Computed values

When the reaction OH* + nPrCOOH → C4H7O2* + H2O (nPrCOOH = butanoic acid) on amorphous HfO₂ with 6.7×10¹⁴ OH/cm² (1.19 nm² supercell) is calculated with r2SCAN+rVV10 (remark: one patch of a glass that a learned potential made; other bonds change too), the d(Hf–O) of the new bond in the product is 2.24 Å.
We ran r2SCAN+rVV10 on the reaction O-Hf(C5H5)(NMe2)2* + HCOOH → O-Hf(C5H5)(NMe2)(O2CH)* + HNMe2 (co-reactant's ligand exchange; following O-H* + HfCp(NMe2)3 → O-Hf(C5H5)(NMe2)2* + HNMe2; the grafted Hf is bonded to one O of the surface) on α-cristobalite SiO2(101) with 4.9 single silanols per nm² (1.63 nm² cell) and found that its d(Hf-O) of the new bond, product is 2.00 Å.